| formula | space group | case | functional | volume [Å³/atom] |
|---|---|---|---|---|
| FeZn2Al6 | P-62m | -1% biaxial strain in the (0001) plane | PET-OMat-S (machine-learned potential) | 15 |
| orthorhombic Cu2HgSiSe4 | Pmn21 | - | GGA-PBEsol | 22 |